First-principles data

monoclinic Rh2InAs in P21
functional: r²SCAN+rVV10
rigidity modulus: 46 GPa
elastic modulus (E): 124 GPa

monoclinic Ga6Se7 in P21/m
functional: DFT-r2SCAN
rigidity modulus: 13 GPa
elastic modulus (E): 32 GPa

monoclinic antimony orthophosphate in P21/m
functional: r²SCAN+rVV10
rigidity modulus: 25 GPa
elastic modulus (E): 63 GPa

rhombohedral Ni3Si4 in R-3m
functional: DFT-r2SCAN
rigidity modulus: 69 GPa
elastic modulus (E): 183 GPa

cubic Y3Ni6Ga2 in Im-3m
functional: DFT-r2SCAN
rigidity modulus: 57 GPa
elastic modulus (E): 146 GPa

orthorhombic indium titanate in Pnma
functional: DFT-r2SCAN
rigidity modulus: 81 GPa
elastic modulus (E): 213 GPa

tetragonal ThTc2Si2 in I4/mmm
functional: DFT-r2SCAN
rigidity modulus: 31 GPa
elastic modulus (E): 88 GPa

rhombohedral Tl6TeO12 in R-3
functional: r²SCAN+rVV10
rigidity modulus: 45 GPa
elastic modulus (E): 122 GPa

monoclinic In3Te2Se2 in C2/m
functional: DFT-PBEsol
rigidity modulus: 21 GPa
elastic modulus (E): 55 GPa

trigonal Pd2In3 in P-3m1
functional: DFT-r2SCAN
rigidity modulus: 44 GPa
elastic modulus (E): 115 GPa

monoclinic K2NdAs5O15 in Cc
functional: DFT-r2SCAN
rigidity modulus: 17 GPa
elastic modulus (E): 44 GPa

rock salt cerium monoxide
functional: r²SCAN+rVV10
rigidity modulus: 81 GPa
elastic modulus (E): 201 GPa